crystal	case	method	remark	result
a-In-Zn-O (cation ratio In:Zn = 1:2)	O atom (bonded to 3 In and 1 Zn; 2.65 Å from the defect) at an O vacancy holding one H (charge -1; as H on metal; the missing O was bonded to 2 In and 2 Zn; nearest metals Zn at 1.9 Å, Zn at 2.0 Å, In at 2.2 Å, In at 2.4 Å and Zn at 3.3 Å)	r²SCAN	such values missed their lab check; a learned potential made the glass; it may ionize in a larger cell; metals trap two of the electrons, and in HSE06 such forms are almost never as stable as charge +1	¹⁷O QCC (C_Q) 3.19 MHz; EFG tensor asymmetry 0.52
a-In-Zn-O (cation ratio In:Zn = 5:1)	O atom (bonded to 4 In; 3.13 Å from the defect) at an O vacancy holding one H (charge +1; as H on metal; the missing O was bonded to 4 In and 1 Zn; nearest metals Zn at 1.9 Å, In at 2.4 Å, In at 2.6 Å, In at 2.8 Å and In at 2.8 Å)	LAK on r2SCAN geometries	such values missed their lab check; a learned potential made the glass	¹⁷O QCC (C_Q) 1.10 MHz
amorphous indium gallium zinc oxide with an atomic ratio of In:Ga:Zn = 4:1:1	O atom (bonded to 3 In; 3.09 Å from the defect) at an O vacancy holding one H (charge +1; as H on metal; the missing O was bonded to 3 In and 1 Zn; nearest metals Zn at 1.9 Å, In at 2.1 Å, In at 2.2 Å, In at 2.4 Å and In at 3.6 Å)	r²SCAN	such values missed their lab check; a learned potential made the glass	¹⁷O QCC (C_Q) 4.97 MHz; EFG tensor asymmetry 0.51
In2O3 with an amorphous structure	O atom (bonded to 4 In; 3.65 Å from the defect) (the higher in coupling of 2 such) at an O vacancy (charge +2; the missing O was bonded to 3 In; nearest metals In at 2.2 Å, In at 2.6 Å, In at 2.7 Å, In at 3.4 Å and In at 3.7 Å)	HSE06 on r2SCAN geometries	such values missed their lab check; a learned potential made the glass; includes a lasting rearrangement of the glass	¹⁷O QCC (C_Q) -2.53 MHz
a-In-Zn-O (cation ratio In:Zn = 1:3)	O atom (bonded to 1 In and 3 Zn; 2.70 Å from the defect) at interstitial H (charge -1; as H on metal; nearest metals Zn at 1.7 Å, Zn at 1.8 Å, In at 2.7 Å, Zn at 2.7 Å and Zn at 2.9 Å)	r²SCAN	such values missed their lab check; a learned potential made the glass; usually not the lowest form at this charge	¹⁷O QCC (C_Q) 2.86 MHz; EFG tensor asymmetry 0.84
amorphous InGaZnO4	O atom (bonded to 1 In, 1 Ga and 1 Zn; 3.19 Å from the defect) at interstitial H (charge -1; as H on metal; nearest metals Zn at 1.7 Å, Zn at 1.7 Å, Zn at 2.6 Å, Zn at 2.8 Å and Zn at 3.3 Å)	HSE06 on r2SCAN geometries	such values missed their lab check; a learned potential made the glass; usually not the lowest form at this charge; includes a lasting rearrangement of the glass	¹⁷O QCC (C_Q) 4.72 MHz
amorphous indium gallium zinc oxide with an atomic ratio of In:Ga:Zn = 4:2:3	O atom (bonded to 1 In and 1 Ga; to 2 In and 1 Ga without the defect; 2.72 Å from the defect) at interstitial H (charge -1; as H on metal; nearest metals In at 1.7 Å, In at 2.1 Å, Zn at 2.9 Å, Ga at 3.0 Å and In at 3.1 Å)	HSE06 on r2SCAN geometries	such values missed their lab check; a learned potential made the glass; usually not the lowest form at this charge	¹⁷O QCC (C_Q) 4.36 MHz
a-In-Ga-O (cation ratio In:Ga = 1:2)	O atom (bonded to 1 In and 2 Ga at 1.85 to 2.23 Å), no defects, quench #2	r²SCAN	such values missed their lab check; a learned potential made the glass	¹⁷O QCC (C_Q) 6.43 MHz; EFG tensor asymmetry 0.43